Computed values

PBEsol on r2SCAN+rVV10 geometries gives Sr4Zr3O10 in the Ruddlesden-Popper structure ((001)-oriented film under 0% biaxial strain, space group P21/c, axes of the ideal Ruddlesden-Popper cell with a ≤ b) (remark: not checked against measurements; the Ruddlesden-Popper cell can't hold tilts that may lower it) a site-averaged aa component of the O Born effective charge tensor of -2.74 e, an avg. O Born effective charge (BEC, bb component) of -2.74 e and a mean Born effective charge Z*cc of O of -2.69 e.

PBEsol on r2SCAN+rVV10 geometries gives nonstoichiometric perovskite BaZrO3 missing 1 Ba and 1 O per 8-formula-unit supercell (lowest-energy arrangement found, fully relaxed cell, space group Amm2, pseudocubic a ≤ b ≤ c) (remark: not checked against measurements) a site-averaged aa component of the O Born effective charge tensor of -2.91 e, an avg. O Born effective charge (BEC, bb component) of -2.91 e and a mean Born effective charge Z*cc of O of -2.78 e.

PBEsol on r2SCAN+rVV10 geometries predicts that Mg-substituted rocksalt CaO (4 Mg_Ca per 16-f.u. cell) (Cm structure, one quasi-random supercell, no external stress, pseudo-cubic axes a, b, c from shortest to longest) (remark: not checked against measurements) has a site-averaged aa component of the O Born effective charge tensor of -2.29 e, an avg. O Born effective charge (BEC, bb component) of -2.29 e and a mean Born effective charge Z*cc of O of -2.29 e.